formula	system	method	remark	mean Bader charge before the modification (surface Rh bonded to 2 Br of the added atoms) [e]	mean Bader charge after the modification (surface Rh bonded to 2 Br of the added atoms) [e]	mean length of the intact back bonds to Rh before the modification (surface Rh bonded to 2 Br of the added atoms) [Å]	mean length of the intact back bonds to Rh after the modification (surface Rh bonded to 2 Br of the added atoms) [Å]
initially bare Rh(100), after adsorbing 10.5 Br per nm²	1.15 nm² cell	r2SCAN+rVV10	a rebuilt layer, which a real surface needn't reach; its electronic state is in doubt; r2SCAN+rVV10's magnetism here may be an artefact	-0.04	0.13	2.649	2.665